First-principles data

At the transition-state theory on r²SCAN+rVV10 (no better than guessing on published processes) level, the initial uptake of bis(ethylcyclopentadienyl)ruthenium after the inhibitor bis(dimethylamino)dimethylsilane (100 Pa; a full layer wherever it stays) on bare Ru(0001) versus β-Si3N4(0001) with 6.0 OH and 6.0 NH per nm² (precursor at 10 Pa) (remark: this method missed its lab check on sticking probabilities; first steps on ideal surfaces, not a film's selectivity; the slab has a lower form; this approach missed its lab check on selectivity; uptake on Ru(0001) is rough; uptake on hydroxylated Si3N4 may be too low) shows a log₁₀ of the uptake-rate ratio of Ru(0001) to hydroxylated Si<sub>3</sub>N<sub>4</sub> at 150 °C of 43.3, a log₁₀ of the uptake-rate ratio of Ru(0001) to hydroxylated Si<sub>3</sub>N<sub>4</sub> at 250 °C of 34.9 and a log₁₀ of the uptake-rate ratio of Ru(0001) to hydroxylated Si<sub>3</sub>N<sub>4</sub> at 350 °C of 29.3.